Computed values

tribarium silicate (space group I4/mcm, #140), (101) surface plane by DFT-r2SCAN => specific surface energy 0.80 J/m2
Fr2SiO3 (space group C2/m), (11-2) surface by DFT-PBEsol => specific surface energy 0.21 J/m2
Lu5Sn3O (space group P63/mcm, #193), spin-orbit: if heavy by the Boltzmann equation for a metal (r²SCAN, scaled by Ziman's formula, with PBEsol's spin-orbit correction) => phonon contribution to the resistivity at 77 K from Ziman's formula with the r2SCAN functional and any spin-orbit coupling (SOC) correction 19.24 μΩ·cm
K2HgZn2GeTe6 (space group C2/c, #15), temperature: 300 by DFT-r2SCAN => LTC in the direction of easiest heat flow at 300 K from the phonon Boltzmann equation at the r2SCAN level 0.33 W/(m·K), isotopically pure average lattice thermal conductivity at 300 K (r2SCAN, BTE) 0.28 W/(m·K), four-phonon scattering fraction for heat-carrying modes at 300 K from the Boltzmann transport equation with r2SCAN 18.2 %, Λ_50 at 300 K (phonon BTE, r2SCAN) 13.8 nm, κ_L along a at 300 K (BTE, r2SCAN) 0.33 W/(m·K), lattice contribution to the thermal conductivity along b at 300 K (Boltzmann transport, r2SCAN meta-GGA) 0.32 W/(m·K)